Computed values

With PBE+D3(BJ), we obtain for a 2D sheet of Ge2CO2 [I-4m2] (3 layers) an ionization energy of 7.51 eV.

Calculations on a neutral antimony-on-sulfur antisite (Sb_S) (next to 1 Bi and 2 Sb) in a sheet of BiSbS3 (20-atom cell, from the pure elements) with PBE yield a defect formation energy of 1.34 eV.

Calculations on the (010) surface of Fe2GaN3 [Imm2] (18.9 Å film) with PBE (remark: doubtful) yield a calculated band gap of 0.00 eV.

With MS2, we obtain for the (11-20) surface of Al2GaNP2 [P3m1] (3.6 Å film) an electron affinity of 3.67 eV.